{"formula": "Zr-Ni-Ga compound Zr6Ni16Ga7", "sg": "Fm-3m", "xc": "r2SCAN meta-GGA", "permittivity at 633 nm (ε1)": -6.1, "permittivity at 633 nm (ε2)": 25}
{"formula": "vanadium sulfide (V3S4)", "sg": "P6_3/m", "xc": "r2SCAN meta-GGA", "permittivity at 633 nm (ε1)": 5.9, "permittivity at 633 nm (ε2)": 7.5}
{"formula": "Gd-Fe-Al compound GdFe4Al8", "sg": "I4/mmm", "xc": "r2SCAN meta-GGA", "permittivity at 633 nm (ε1)": 0.65, "permittivity at 633 nm (ε2)": 18}
{"formula": "Rb2TlAg2Br7", "sg": "I4/mmm", "xc": "r2SCAN+rVV10", "permittivity at 633 nm (ε1)": 0.12, "permittivity at 633 nm (ε2)": 1.1}